DFT results

Y₃BiO₆ (yttrium bismuth oxide) (No. 36)
functional: r2SCAN meta-GGA
n (E ∥ a): 2.114
refractive index n_b (E ∥ b): 2.184
refractive index for light polarized along the c axis: 2.244

MnF4 (I41/a), at 300 K
functional: r2SCAN+U
median group velocity of heat-carrying phonons along the direction of highest thermal conductivity: 2.0 km s⁻¹
median heat-carrier lifetime in the most thermally conductive direction: 8.6 ps